Simulation summary

| Compound | Case | Theory | Remark | Nuclear quadrupole coupling constant C_Q of ⁷¹Ga [MHz] | EFG asymmetry parameter η |
|---|---|---|---|---|---|
| amorphous InGaZnO4 | Ga atom (neighbours O at 1.86, 1.87, 1.89, 1.92 and 2.13 Å; nearest metal Ga at 2.88 Å; 2.5 Å from the defect) at interstitial H (charge +1; as a hydroxyl; nearest metals Ga at 2.5 Å, In at 2.6 Å, In at 2.7 Å, In at 2.9 Å and Ga at 2.9 Å) | HSE06 on r2SCAN geometries | such values missed their lab check; a learned potential made the glass; includes a lasting rearrangement of the glass | 9.4 | 0.29 |